First-principles data

AlNV$_2$ (space group P6$_3$/mmc, no. 194), neutral $\mathrm{v_{Al}}$, 32-site supercell, all Δμ = 0 relative to the elemental phases by PET-MAD-S 1.6 (machine-learned potential) -> energy of formation 2.91 eV
Y6FeIn2 (space group P-62m), neutral In vacancy, 27-atom cell, from the pure elements by r²SCAN (remark: doubtful: it includes the strain energy of another functional's geometry) -> energy of formation 3.06 eV
Ge (space group P4$_2$/mnm, no. 136), neutral $\mathrm{V_{Ge}}$ (site 2 of 2), 48-site supercell, all Δμ = 0 relative to the elemental phases by AM05 (remark: doubtful: it includes the strain energy of another functional's geometry) -> energy of formation 2.80 eV
CaGaPt (space group P$\bar{6}$m2, no. 187), neutral $\mathrm{V_{Ca}}$, 36-site supercell, all Δμ = 0 relative to the elemental phases by r2SCAN+SOC -> energy of formation 3.30 eV
Al$_2$Cu$_4$TiZn (space group P4/mmm, no. 123), neutral $\mathrm{V_{Al}}$ (next to 8 Cu and 4 Ti), 32-site supercell, all Δμ = 0 relative to the elemental phases by vdW-DF2 (remark: doubtful: it includes the strain energy of another functional's geometry) -> energy of formation 1.61 eV
CaLa$_2$Pt$_2$ (space group P4/mbm, no. 127), neutral $\mathrm{Pt_{i}}$, 30-site supercell, all Δμ = 0 relative to the elemental phases by HSE06 (remark: doubtful: it includes the strain energy of another functional's geometry) -> energy of formation -0.43 eV
CoSc$_2$Si$_2$ (space group P4/mbm, no. 127), neutral $\mathrm{V_{Si}}$, 30-site supercell, all Δμ = 0 relative to the elemental phases by PBEsol -> energy of formation 3.47 eV
NbFeCo4 (space group F-43m), neutral Co-on-Fe antisite, 24-atom cell, from the pure elements by r²SCAN (remark: doubtful: it includes the strain energy of another functional's geometry) -> energy of formation 0.09 eV
Cs$_2$F$_6$Pb (space group P$\bar{3}$m1, no. 164), neutral $\mathrm{V_{Cs}}$, 27-site supercell, all Δμ = 0 relative to the elemental phases by r²SCAN -> energy of formation 8.06 eV
InGa3Al3Sb7 (space group Imm2), neutral Ga vacancy (site 1 of 3), 28-atom cell, from the pure elements by r²SCAN -> energy of formation 2.77 eV
Mo$_2$Ru$_3$W (space group P$\bar{6}$m2, no. 187), neutral $\mathrm{V_{Mo}}$, 54-site supercell, all Δμ = 0 relative to the elemental phases by PBEsol -> energy of formation 2.77 eV
AsNb$_2$P (space group Pc, no. 7), neutral $\mathrm{V_{Nb}}$ (next to 4 As and 2 P), 32-site supercell, all Δμ = 0 relative to the elemental phases by PET-MAD-S 1.6 (machine-learned potential) -> energy of formation 2.68 eV
BaF$_6$KV (space group P3m1, no. 156), neutral $\mathrm{Cu_{i}}$, 27-site supercell, all Δμ = 0 relative to the elemental phases by WC (remark: doubtful: it includes the strain energy of another functional's geometry) -> energy of formation 3.26 eV
RuBr3 (space group P63/mcm), neutral Cu interstitial, 24-atom cell, Ru-rich by r²SCAN (remark: doubtful: it includes the strain energy of another functional's geometry) -> energy of formation 0.12 eV
La$_4$LuO$_9$Y (space group Cm, no. 8), neutral $\mathrm{O_{i}}$, 30-site supercell, all Δμ = 0 relative to the elemental phases by r2SCAN+D3(BJ) -> energy of formation 0.84 eV
GaIn$_2$N$_3$ (space group C222$_1$, no. 20), neutral $\mathrm{V_{N}}$ (next to 2 Ga and 2 In), 24-site supercell, all Δμ = 0 relative to the elemental phases by r²SCAN -> energy of formation 2.33 eV
Sc3In2Al3N8 (space group P2/m), neutral N vacancy (site 1 of 3), 32-atom cell, from the pure elements by HSE06 (remark: doubtful: it includes the strain energy of another functional's geometry) -> energy of formation 4.73 eV
O$_5$Sr$_2$Ti$_2$ (space group P4/mmm, no. 123), neutral $\mathrm{Sr_{i}}$, 36-site supercell, all Δμ = 0 relative to the elemental phases by PET-MAD-S 1.6 (machine-learned potential) -> energy of formation 7.82 eV
In3AlP3As (space group Pmm2), neutral P-on-Al antisite, 32-atom cell, from the pure elements by HSE06 (remark: doubtful: it includes the strain energy of another functional's geometry) -> energy of formation 3.31 eV
In3Al3P2As4 (space group P3m1), neutral As-on-In antisite (site 2 of 3), 48-atom cell, from the pure elements by HSE06 -> energy of formation 1.97 eV
AlFeSi (space group I4mm, no. 107), neutral $\mathrm{Fe_{Si}}$, 27-site supercell, all Δμ = 0 relative to the elemental phases by PBEsol -> energy of formation 0.11 eV
LiMo$_3$O$_8$Y (space group P3m1, no. 156), neutral $\mathrm{V_{Mo}}$, 26-site supercell, all Δμ = 0 relative to the elemental phases by SCAN (remark: doubtful: it includes the strain energy of another functional's geometry) -> energy of formation 4.36 eV
CsSc2F7 (space group Cmmm), neutral F vacancy (site 2 of 3), 30-atom cell, from the pure elements by HSE06 (remark: doubtful: it includes the strain energy of another functional's geometry) -> energy of formation 6.80 eV
InSr$_6$Zn (space group C2/m, no. 12), neutral $\mathrm{Sr_{In}}$, 32-site supercell, all Δμ = 0 relative to the elemental phases by PBEsol -> energy of formation 1.86 eV
Bi$_4$LiNb$_3$O$_{14}$ (space group C2/c, no. 15), neutral $\mathrm{V_{Bi}}$ (7-fold site), 44-site supercell, all Δμ = 0 relative to the elemental phases by MACE-MPA-0 (machine-learned potential) -> energy of formation 5.04 eV
CaK$_2$O$_4$Sn (space group P2/m, no. 10), neutral $\mathrm{V_{K}}$ (site 1 of 2), 32-site supercell, all Δμ = 0 relative to the elemental phases by HSE06 (remark: doubtful: it includes the strain energy of another functional's geometry) -> energy of formation 3.54 eV
Cu$_3$IrMg$_4$ (space group P4/mmm, no. 123), neutral $\mathrm{Cu_{Ir}}$, 32-site supercell, all Δμ = 0 relative to the elemental phases by PBEsol -> energy of formation 0.48 eV
CoPdSi$_4$ (space group R$\bar{3}$m, no. 166), neutral $\mathrm{V_{Pd}}$, 24-site supercell, all Δμ = 0 relative to the elemental phases by HSE06 (remark: doubtful: it includes the strain energy of another functional's geometry) -> energy of formation 3.04 eV
Ga$_3$PdSc$_2$ (space group P6$_3$/mmc, no. 194), neutral $\mathrm{V_{Ga}}$, 36-site supercell, all Δμ = 0 relative to the elemental phases by r2SCAN+D3(BJ)-ATM (remark: doubtful: it includes the strain energy of another functional's geometry) -> energy of formation 1.75 eV
IrLi$_3$O$_4$ (space group P$\bar{1}$, no. 2), neutral $\mathrm{V_{O}}$ (next to 2 Ir and 4 Li), 32-site supercell, all Δμ = 0 relative to the elemental phases by SevenNet-0 (machine-learned potential) -> energy of formation 2.54 eV
Bi$_4$InTe$_7$ (space group P$\bar{3}$m1, no. 164), neutral $\mathrm{V_{Bi}}$ (site 1 of 2), 36-site supercell, all Δμ = 0 relative to the elemental phases by LDA (remark: doubtful: it includes the strain energy of another functional's geometry) -> energy of formation 1.26 eV
C$_3$N$_3$Ti$_4$V$_2$ (space group P3m1, no. 156), neutral $\mathrm{C_{i}}$, 48-site supercell, all Δμ = 0 relative to the elemental phases by GAM (remark: doubtful: it includes the strain energy of another functional's geometry) -> energy of formation 5.27 eV